{"formula": "InSb₂Se₄Br", "sg": "#12", "xc": "PBE", "ΔHf [eV atom⁻¹]": -0.42}